[PBE0-D3(BJ)//ωB97X-D3(BJ)] precursor complex in the gas-phase ligand metathesis of MoF6 with AlH(CH3)2 giving MoHF5 and Al(CH3)2F, spin multiplicity 1 (remark: not checked against measurements): enthalpy at 298 K relative to the separated reactants = -19.8 kJ/mol
[PW6B95-D3(BJ)//ωB97X-D3(BJ)] reactant complex of the gas-phase reaction Hf(CH3)2Cp2 + HOSiH2OSiH2OH → Hf(OSiH2OSiH2OH)(CH3)Cp2 + CH4, singlet; path: proton relay through the neighboring OH; second reactant: a molecular model of a pair of neighbouring silanols; surface modeled: silica (remark: not checked against measurements): enthalpy at 298 K relative to the separated reactants = -32.8 kJ/mol